DFT results

CoIrSi₂ (Pmn2₁, No. 31) by SevenNet-0 (machine-learned potential) (remark: without LO-TO splitting) → highest optical phonon frequency at Γ 383 cm⁻¹